Computed values

Q: What does r²SCAN give for the lutetium germanide Lu$_{5}$Ge$_{3}$ (space group P6$_{3}$/mcm)?
A: The width of the hyperbolic energy window is 0.00 eV, the chroma √(a*² + b*²) is 1, the L* is 75, the CIE a* is 1, the color coordinate b* is 1 and the lowest of the three principal plasma energies is 1.99 eV.

Q: What does r²SCAN+U give for spinel zinc manganite?
A: The density is 5.24 g/cm3 and the formation energy ΔE$_{cp}$ relative to the most competing phases is -14 meV per atom.
As measured, it has a density of 5.18 g/cm³ (hetaerolite, tetragonal, specific gravity of mineral).

Q: What does r²SCAN give for a (110)-oriented cubic InSc$_{3}$ surface?
A: The workfunction is 3.70 eV.

Task: estimate the r²SCAN result for the hafnium tantalum carbide HfTa$_{3}$C$_{2}$ (space group P$\bar{3}$m1).
Answer: E$_{form}$ -0.69 eV per atom

Task: estimate the r²SCAN, without spin-orbit coupling, over all directions result for the strontium gallium arsenide SrGa$_{2}$As$_{2}$ (space group P2/m).
Answer: electron band mass 0.16 m0

Q: What does r²SCAN+U give for the copper mercury manganese oxide CuHgMn$_{2}$O$_{6}$ (space group C2/m)?
A: The E$_{form}$ is -1.33 eV per atom.

Task: estimate the r²SCAN result for intermetallic Mg$_{4}$Ag$_{3}$Sn (space group R$\bar{3}$m).
Answer: E$_{form}$ -0.17 eV per atom

Task: estimate the DD-RSH-CAM with spin-orbit coupling result for pseudobrookite-type Ga$_{2}$O$_{5}$Ti.
Answer: calculated energy by which the lowest direct gap exceeds the band gap with the DD-RSH-CAM functional 0.07 eV

Task: estimate the Boltzmann equation in r²SCAN, with Te's mass set to 79 result for CuZn2GaTe4 (space group I-42m) (temperature: 300, mass of: Te, mass: 79.0).
Answer: orientation-averaged phonon thermal conductivity at 300 K from the Boltzmann transport equation using r²SCAN and a modified mass for one element 9.92 W m⁻¹ K⁻¹, largest principal value of the r2SCAN BTE lattice thermal conductivity tensor at 300 K with the mass of one element artificially altered 10.15 W m⁻¹ K⁻¹, lattice thermal conductivity along the least conductive direction at 300 K (BTE, r2SCAN, one element's atomic mass modified) 9.80 W m⁻¹ K⁻¹, κ$_{L}$,max/κ$_{L}$,min at 300 K (r²SCAN, BTE, mass of one element modified) 1.04, κ$_{lat}$ (avg., isotopically pure, 300 K, r2SCAN-BTE, mass of one element modified) 10.10 W m⁻¹ K⁻¹ and mean phonon Γ/ω at 300 K (r2SCAN BTE, atomic mass of one species altered) 1.37 %

Q: What does r²SCAN, for the best-conducting or the mean polarisation give for intermetallic Y$_{3}$Ni$_{4}$Ga$_{4}$ (space group Immm) (remark: above a zero of ε1 at 4.99 eV that is too damped to count)?
A: The E$_{pl}$ of the lowest plasmon mode (best-conducting or average polarization) is 14.18 eV.

Q: What does r²SCAN give for the scandium zinc sulfide Sc$_{2}$ZnS (space group Cmcm)?
A: The density is 4.21 g/cm3, the formation energy ΔE$_{cp}$ relative to the most competing phases is 21 meV per atom, the cohesive energy (E$_{coh}$) is 4.36 eV per atom and the Fermi-level density of states is 0.58 per eV per atom.

Q: What does r²SCAN give for intermetallic Tc$_{7}$Ni$_{9}$ (space group I4/mmm)?
A: The E$_{form}$ is 0.06 eV per atom.

Task: estimate the r²SCAN result for CaCdGe2As4 (space group I-4).
Answer: shear modulus G 10 GPa and elastic modulus (E) 28 GPa

Q: What does r²SCAN give for intermetallic CdPb$_{7}$ (space group Fm$\bar{3}$m)?
A: The shear modulus G is 9 GPa and the elastic modulus (E) is 26 GPa.

Task: estimate the r²SCAN result for the (111) facet of yttrium scandium oxide Y$_{3}$ScO$_{6}$ (space group Ia$\bar{3}$).
Answer: specific surface energy 1.05 J m-2

Q: What does r²SCAN give for the (100) surface of CaAg10Al2 (space group Fmmm)?
A: The workfunction is 4.05 eV.